First-principles data

Crystal	Case	Theory	Remark	Result
clean (001) face of HfO2 in the monoclinic phase	Cl atom (bonded to Cl, and to Hf of the surface) of intact adsorbed Cl2, coverage 0.95 per nm²	HSE06 ΔSCF on r2SCAN+rVV10 geometries	its lab check passed, but had no case like this; the surface is metastable, as it has a lower form; partly dissociated, with a bond stretched by over 18%; at best metastable, as a reacted form is lower; a bond of the surface opens	core-level Cl 2p3/2 binding energy (from the vacuum level of the adsorbate-free surface, calibrated to one measured line) 204.20 eV
hydroxylated monoclinic ZrO2(-111) surface (4.5 bridging OH/nm²)	Cl atom (bonded to Si; accepting an H bond from O) of intact adsorbed Si2Cl6, coverage 0.75 per nm²	PBEsol ΔSCF on r2SCAN+rVV10 geometries	its lab check passed, but had no case like this; partly dissociated, with a bond stretched by over 18%; a bond of the surface opens	core-level Cl 2p3/2 binding energy (from the vacuum level of the adsorbate-free surface, calibrated to one measured line) 203.04 eV
clean, distorted cubic TaN(100) surface	Cl atom (bonded to Si) of intact adsorbed SiCl4, coverage 0.65 per nm²	r2SCAN ΔSCF on r2SCAN+rVV10 geometries	its lab check passed, but had no case like this; the thin slab distorts; the surface is metastable, as it has a lower form; partly dissociated, with a bond stretched by over 18%; the slab is probably too thin, so it may be 0.4 eV off; at best metastable, as a reacted form is lower	core-level Cl 2p3/2 binding energy (from the Fermi level, calibrated to one measured line) 199.80 eV
clean Al(111)	Cl atom (in BCl2; bonded to B) of the adsorbed product of the step BCl3 → BCl2* + Cl*, coverage 0.91 per nm²	RPBE ΔSCF on r2SCAN+rVV10 geometries	its lab check passed, but had no case like this; the product may have lower forms	core-level Cl 2p3/2 binding energy (from the Fermi level, calibrated to one measured line) 198.95 eV
hydroxylated α-cristobalite SiO2(101) (single silanols, 4.9 OH/nm²)	Cl atom (in C6H18BiClSbSi2; bonded to Bi; accepting an H bond from O) of the adsorbed product of the step O-BiCl2* + Sb(SiMe3)3 → O-BiCl(Sb(SiMe3)2)* + SiMe3Cl (earlier: BiCl3 binds at O-H and loses Cl as HCl), coverage 0.61 per nm²	PBEsol ΔSCF on r2SCAN+rVV10 geometries	its lab check passed, but had no case like this; the product may have lower forms; less sure, as electrons probably drifted into a level that the hole pulls down	core-level Cl 2p3/2 binding energy (from the vacuum level of the adsorbate-free surface, calibrated to one measured line) 204.05 eV
clean Ta(110)	Cl atom (bonded to Si, and to 3 Ta of the surface) of intact adsorbed SiMe3Cl, coverage 0.81 per nm²	PBEsol ΔSCF on r2SCAN+rVV10 geometries	its lab check passed, but had no case like this; at best metastable, as a reacted form is lower	core-level Cl 2p3/2 binding energy (from the Fermi level, calibrated to one measured line) 200.88 eV
clean Pt(111)	Cl atom (bonded to Mo, and to Pt of the surface; Cl-Mo 2.37 Å, Cl-surface Pt 2.53 Å) of intact adsorbed MoO2Cl2, coverage 0.94 per nm²	r2SCAN ΔSCF on r2SCAN+rVV10 geometries	its lab check passed, but had no case like this; partly dissociated, with a bond stretched by over 18%	core-level Cl 2p3/2 binding energy (from the Fermi level, calibrated to one measured line) 198.15 eV
Si0.5Ge0.5(100)-(2×1), with one Cl on each dimer atom	surface Cl atom (bonded to Al of the adsorbate; 2.4 Å above the adsorbate-free surface's top heavy atom) beside reacted AlMe2(OiPr) (split into C4H10AlClO (with Cl from the slab, with no bond to the surface) and CH3 (on Ge)), coverage 0.82 per nm²	PBEsol ΔSCF on r2SCAN+rVV10 geometries	its lab check passed, but had no case like this; one random arrangement of the alloy; other products may be lower	core-level Cl 2p3/2 binding energy (from the vacuum level of the adsorbate-free surface, calibrated to one measured line) 204.42 eV
hydroxyl-covered α-Al2O3(0001) bearing 5.1 bridging and 5.1 terminal OH per nm²	Cl atom (bonded to Hf; accepting an H bond from O; one of 2 alike) of intact adsorbed HfCl4, coverage 0.73 per nm²	PBEsol ΔSCF on r2SCAN+rVV10 geometries	its lab check passed, but had no case like this; a bond of the surface opens	core-level Cl 2p3/2 binding energy (from the vacuum level of the adsorbate-free surface, calibrated to one measured line) 204.80 eV
bare Mo(110)	Cl atom (bonded to Si, and to Mo of the surface; one of 2 alike) of intact adsorbed SiCl2, coverage 0.89 per nm²	PBEsol ΔSCF on r2SCAN+rVV10 geometries	its lab check passed, but had no case like this; at best metastable, as a reacted form is lower	core-level Cl 2p3/2 binding energy (from the Fermi level, calibrated to one measured line) 198.94 eV
Si(111):F with a single F on every topmost Si atom	Cl atom (in C2H6AlCl; bonded to Al, and to Si of the surface) of reacted AlMe2Cl (turned into C2H6AlClF (with F from the slab, on Si)), coverage 0.87 per nm²	PBEsol ΔSCF on r2SCAN+rVV10 geometries	its lab check passed, but had no case like this; an idealized termination; other products may be lower	core-level Cl 2p3/2 binding energy (from the vacuum level of the adsorbate-free surface, calibrated to one measured line) 205.91 eV
SiO2 on Si3N4	added Cl atom (bonded to 2 Si at 2.13 to 2.19 Å with an angle of 102°; 1.9 Å into the amorphous SiO2 from the interface) at an N vacancy with added Cl (charge 0; 1.9 Å into the amorphous SiO2 from the interface) in a stack	PBEsol ΔSCF on HSE06 geometries	atoms' shifts narrowly missed their lab check; one small model of the interface; atoms move off their sites	core-level Cl 2p3/2 binding energy (from the valence band maximum of amorphous Si3N4, calibrated to one measured line) 200.73 eV
wurtzite ZnO(10-10) hydroxylated to 3.0 terminal and 3.0 bridging OH plus 3.0 adsorbed H2O per nm²	Cl atom (in ClH2Si; bonded to Si) of the adsorbed product of the step O-H* + SiH2Cl2 → O-SiH2Cl* + HCl, coverage 0.75 per nm²	HSE06 ΔSCF on r2SCAN+rVV10 geometries	its lab check passed, but had no case like this; the product may have lower forms	core-level Cl 2p3/2 binding energy (from the vacuum level of the adsorbate-free surface, calibrated to one measured line) 204.54 eV
clean Cu2O(111) surface	Cl atom (in C3H7Cl2Si; bonded to Si) of reacted Si(nPr)Cl3 (split into C3H7Cl2Si (on Cu and O) and Cl (on Cu)), coverage 0.81 per nm²	r2SCAN ΔSCF on r2SCAN+rVV10 geometries	its lab check passed, but had no case like this; another termination may be more stable; the surface is metastable, as it has a lower form; includes a rearrangement of the slab; other products may be lower	core-level Cl 2p3/2 binding energy (from the vacuum level of the adsorbate-free surface, calibrated to one measured line) 205.33 eV
clean NiSi(010) (Pnma setting, b the shortest axis)	Cl atom (bonded to W, and to Si of the surface; one of 2 alike) of intact adsorbed WCl5, coverage 0.89 per nm²	r2SCAN ΔSCF on r2SCAN+rVV10 geometries	its lab check passed, but had no case like this; the thin slab distorts; the surface is metastable, as it has a lower form; at best metastable, as a reacted form is lower	core-level Cl 2p3/2 binding energy (from the Fermi level, calibrated to one measured line) 199.13 eV
amorphous Al2O3 film on amorphous InGaZnO4	added Cl atom (bonded to 1 Ga at 2.48 Å, 1 In at 2.60 Å and 1 Zn at 2.62 Å; 1.8 Å into the amorphous InGaZnO4 from the interface) at an O vacancy with added 2 Cl (charge 0; 0.9 Å into the amorphous InGaZnO4 from the interface) in a stack	HSE06 ΔSCF	atoms' shifts narrowly missed their lab check; one small model of the interface; includes a wider rearrangement of the stack	core-level Cl 2p3/2 binding energy (from the valence band maximum of amorphous InGaZnO4, calibrated to one measured line) 196.03 eV
bare W(110)	Cl atom (bonded to Al) of intact adsorbed AlCl3, coverage 0.88 per nm²	r2SCAN ΔSCF on r2SCAN+rVV10 geometries	its lab check passed, but had no case like this; at best metastable, as a reacted form is lower; a charge-transfer final state, so the main line may lie higher	core-level Cl 2p3/2 binding energy (from the Fermi level, calibrated to one measured line) 198.54 eV
Ge(100)-p(2×2) (clean, buckled dimers)	Cl atom (bonded to Ge of the surface) of the adsorbed product of the step ZrCl4 → ZrCl3* + Cl*, coverage 0.78 per nm²	PBEsol ΔSCF on r2SCAN+rVV10 geometries	its lab check passed, but had no case like this; the product may have lower forms	core-level Cl 2p3/2 binding energy (from the vacuum level of the adsorbate-free surface, calibrated to one measured line) 203.02 eV
bare InP(110)	Cl atom (in ClH2Si; bonded to Si) of reacted SiH2Cl2 (split into ClH2Si (on P) and Cl (on In)), coverage 0.68 per nm²	HSE06 ΔSCF on r2SCAN+rVV10 geometries	its lab check passed, but had no case like this; other products may be lower	core-level Cl 2p3/2 binding energy (from the vacuum level of the adsorbate-free surface, calibrated to one measured line) 204.86 eV